* bare Rh(111) surface, surface Rh atom (bonded to 9 Rh, and to In of the adsorbate; level with the adsorbate-free surface's top heavy atom; one of 3 alike) beside reacted InMe3 (split into CH3In (on Rh) and 2 × CH3 (on Rh)), coverage 1.01 × 10¹⁴ cm⁻²: r²SCAN+rVV10 (remark: other products may be lower) min. Rh-Rh bond distance 2.62 Å, longest Rh-Rh bond distance 2.75 Å, Rh(surface)-In(adsorbate) bond distance 2.64 Å
* TiN(111) bearing a full monolayer of O on the next N sites, one third of them capped with H, vs. amorphous TiO₂ at 4.1 OH/nm², initial uptake of TiCl4 with no inhibitor, precursor gas at 10 Pa: transition-state theory on rev-vdW-DF2//r²SCAN+rVV10 (no better than guessing on published processes) (remark: this method missed its lab check on sticking probabilities; first steps on ideal surfaces, not a film's selectivity; one patch of a glass that a learned potential made; this approach missed its lab check on selectivity; uptake on TiO2 may be too high) log₁₀(r(oxidised TiN)/r(TiO₂)), T = 150 °C -1.3, log₁₀(r(oxidised TiN)/r(TiO₂)), T = 250 °C -1.8, log₁₀(r(oxidised TiN)/r(TiO₂)), T = 350 °C -2.1
* an isolated pair of neutral H and P atoms, lowest electronic state found, head-on collision, by centre-of-mass energy: scalar-relativistic r²SCAN (remark: not checked against measurements) minimum internuclear distance at a collision energy of 1 eV 0.989 Å, minimum internuclear distance at a collision energy of 3 eV 0.929 Å, minimum internuclear distance at a collision energy of 10 eV 0.800 Å, minimum internuclear distance at a collision energy of 30 eV 0.627 Å, minimum internuclear distance at a collision energy of 100 eV 0.4012 Å, minimum internuclear distance at a collision energy of 300 eV 0.228 Å
* the Σ83 (992)[1-10] symmetric tilt grain boundary in bcc Mo: r2SCAN meta-GGA maximum interstitial hole radius (hole center to nearest nucleus) 2.09 Å
* purple gold (AuAl₂), single-crystalline, specularity parameter p = 0, average over crystal orientations: r²SCAN + spin-orbit coupling + a Boltzmann size-effect model (remark: not checked against measurements; its bulk resistivity comes from a calculation that missed its lab check) square-wire resistivity at 295 K and 5 nm linewidth 29.3 μΩ-cm, square-wire resistivity at 295 K and 10 nm linewidth 18.1 μΩ-cm, square-wire resistivity at 295 K and 20 nm linewidth 12.3 μΩ-cm, square-wire resistivity at 295 K and 50 nm linewidth 8.88 μΩ-cm
* OCH₃-terminated α-cristobalite SiO₂(101) (4.9 OCH₃/nm²), reaction OMe* + BuSH → SBu* + MeOH (BuSH = butanethiol), supercell area of 1.63 nm²: ωB97M-V//r²SCAN+rVV10 with a CCSD(T) cluster correction (remark: not checked against measurements) ΔE, separated reactants → adsorbed products -0.03 eV, reaction energy from the separated reactants to the separated products 0.39 eV, desorption energy of the gaseous by-product 0.42 eV
* Al₂O₃ on (0001) Al₀.₂₅Ga₀.₇₅N, N atom (bonded to 4 Ga at 1.95 to 1.96 Å; 6.1 Å into the Al0.25Ga0.75N from the interface at the N face (000-1) of Al0.25Ga0.75N) in a stack: HSE06 ΔSCF (remark: atoms' shifts narrowly missed their lab check; one small model of the interface; the glass has partly ordered) nitrogen 1s binding energy minus its average over the interior of the Al₀.₂₅Ga₀.₇₅N 0.08 eV
* Zr2Ga3 (Fdd2), r2SCAN structure, axes c < a < b: HSE06 + Boltzmann transport with a constant mean free path (remark: not checked against measurements) orbital contribution to the transverse MR ratio (3-axis avg., B·λ = 100 T·nm) 1.2 %, orbital contribution to the transverse MR ratio (3-axis avg., B·λ = 1000 T·nm) 35 %, longitudinal Lorentz-force magnetoresistance Δρ/ρ_0 (three-axis mean, B × mean free path = 100 T nm) 0.42 %, longitudinal Lorentz-force magnetoresistance Δρ/ρ_0 (three-axis mean, B × mean free path = 1000 T nm) 13 %
* gas-phase dissociative ionization e⁻ + BHMeCl → BMeCl⁺ + H + 2 e⁻: r²SCAN-D4//ωB97X-D3(BJ) (remark: not checked against measurements) minimum energy thermochemically required for the reaction at 0 K 10.99 eV
* reduced-density amorphous InGaZnO₄ (ρ = 4.75 g cm⁻³), O atom (bonded to 3 In; to 3 In and 1 Zn without the defect; 2.72 Å from the defect) at an O vacancy holding one H (charge -1; as H on metal; the missing O was bonded to 1 In, 2 Ga and 1 Zn; nearest metals Ga at 1.9 Å, Ga at 2.2 Å, In at 2.3 Å, Ga at 2.9 Å and Zn at 3.0 Å): r2SCAN meta-GGA (remark: such values missed their lab check; a learned potential made the glass; metals trap two of the electrons, and in HSE06 such forms are almost never as stable as charge +1) C_Q (e²qQ/h) of ¹⁷O -2.73 MHz, quadrupolar asymmetry 0.67
* O vacancy near the SiO₂/4H-SiC(112̄0) interface, 0.0 Å into the amorphous SiO2 from interface 1, total charge 0, reaction: Si-Si + H2O → Si-OH + H-Si: r²SCAN+rVV10 (remark: one path at one site in one model; an end point may not be fully relaxed; may include a change elsewhere in the stack; not checked against measurements) E_a (forward) 1.32 eV, back-reaction barrier, E_b,rev 1.67 eV, reaction energy (negative = exothermic) -0.35 eV
* CH₂OH* fragmentation step giving CH₂* + OH* on an Ni(111) slab: RPBE//rev-vdW-DF2 (remark: not checked against measurements) energy of reaction with all species adsorbed separately -0.55 eV